Calculated properties

MgHgSeTe [R3m] / DFT-PBE / shear modulus (Hill average): 13.68 GPa / Young's modulus (Hill average): 36.59 GPa / elastic constant C11: 62.92 GPa / elastic constant C12: 29.98 GPa / elastic constant C13: 23.48 GPa